Computed values

Within HISS, the (110) face of Rb1 S1 Tl1 in C2/m (thickness t = 16.8 Å) is found to have an ionization potential of 4.15 eV.

Within LDA, a neutral Hf vacancy (next to 6 Hf, 4 Ni and 5 Si) in Hf3PdNiSi3 in Amm2 (48-atom cell, from the pure elements) (remark: doubtful: it includes the strain energy of another functional's geometry) is found to have a ΔEf of 4.22 eV.